We ran PET-MAD-S 1.6 (machine-learned potential) on TaNSe (#14) (-1.6% uniaxial strain parallel to [010]) and found that its mean atomic volume is 15 Å3/atom.
We ran DFT-LDA on Hf3Ti2Ga3 (#193) (-1.2% (0001) biaxial strain) (remark: doubtful: the average over energy may be far from the value at the Fermi level itself, and can even change the other way) and found that its DOS within ~0.4 eV of EF is 0.857 states/eV per atom.